Computed values

formula & case & functional & remark & Wiberg bond index of the W–O bond to the leaving group & q$_{IAO}$(central W) [e] & IAO-derived partial atomic charge on the O being displaced [e] \\
\hline
reaction intermediate for cleavage of the W–O bond in WO$_{2}$(OH)-OWO$_{2}$OH (WO$_{3}$ cluster model) by H$_{3}$PO$_{4}$ in aqueous solution & 3 further explicit waters, etchant at 1 mol/L, a path on which the metal first binds the new group; at this point: with the bond whole and a new group other than water on the metal & ωB97M-V/SMD//B3LYP-D4 & - & 0.92 & 2.05 & -0.78 \\
second TS in the aqueous W-O bond-breaking reaction between HF and the WO$_{2}$(OH)-OWO$_{2}$OH cluster model of WO$_{3}$ & 1 further explicit water, etchant at 1 mol/L, a path on which the metal first binds the new group; at this point: W-O breaks & ωB97M-V/SMD//B3LYP-D4 & the vibrations don't confirm a saddle & 0.04 & 2.14 & -0.74 \\
fifth transition state in the aqueous cleavage of the W-O bond of WO2(OH)-OWO2OH (a cluster model of WO3) by H2O2 (keeping its O-O bond) & 3 further explicit waters, etchant at 1 mol/L, a path on which the metal first binds the new group; at this point: W-O breaks & ωB97M-V/SMD//B3LYP-D4 & - & 0.03 & 2.16 & -0.83 \\